1. Fe2(PO4)Cl (No. 70): r2SCAN+U largest altermagnetic splitting 0.65 eV, mean altermagnetic splitting 0.212 eV, lead of the best altermagnetic order over the best other 11.2 meV per magnetic atom
2. TlHgF3 (No. 221): hybrid DFT (HSE06) calculated band gap 3.24 eV